DFT results

Crystal  Symmetry  Functional  Remark  Calculated k-mesh bandgap (can be wider than the actual bandgap, values under 0.1 eV given as 0) [eV]
NaCaMnF6 (sodium calcium manganese fluoride)  C2/c  PBE+U  -  1.73
Mo4Cr2TlO17 (molybdenum chromium thallium oxide)  P-3m1  PBE+U  -  0.00
AuNiVF6 (gold nickel vanadium fluoride)  P4_2nm  PBE+U  -  1.17
Sm2Mn4Pt3Al5  Cmcm  DFT (PBE)  4f levels left out  0.00
Sr5Fe2Cr3O14 (strontium iron chromium oxide)  P-3m1  PBE+U  -  0.00
Sr3WV2O9  P63/mmc  DFT (r2SCAN)  -  0.00
RbTlNiO2  Cccm  DFT (r2SCAN)  -  0.00
LaMn2NbO6 (lanthanum manganese niobium oxide)  Pc  PBE+U  -  2.03
Er3Mn2Ge3  Cmcm  DFT (PBE)  4f levels left out  0.00
Gd2Rh5B4  Fmmm  PBE+U  -  0.00
Cu2FeOF5  P3_1  DFT (r2SCAN)  -  1.14
HoMn6S8 (holmium manganese sulfide)  P1  DFT (PBE)  4f levels left out  0.00
intermetallic Tm2Mn3Sn5  Cmc2_1  DFT (PBE)  4f levels left out  0.00
ScInV2O8 (scandium indium vanadium oxide)  P-3m1  PBE+U  -  3.07
intermetallic ErCr4Tl8  I4/mmm  DFT (PBE)  4f levels left out  0.00
LuNiF6 (lutetium nickel fluoride)  P4_2/mcm  DFT (r2SCAN)  -  0.54
Mg2Mn9GaO16 (magnesium manganese gallium oxide)  R3m  DFT (r2SCAN)  -  0.00
intermetallic Na3MnIn2  Fd-3m  DFT (PBE)  -  0.00
Ruddlesden-Popper BaLa2Fe2O7  -  PBE+U  -  2.88
Hg3Fe4O6F6  I-42m  DFT (r2SCAN)  -  0.24
RbMnAlF6  Imma  PBE+U  -  4.14
Ho14Mn3As12 (holmium manganese arsenide)  R3  DFT (PBE)  4f levels left out  0.00
intermetallic La3Ni2Sn7  Cmmm  DFT (PBE)  -  0.00
Gd2Pd7Si3  P6/mmm  PBE+U  -  0.00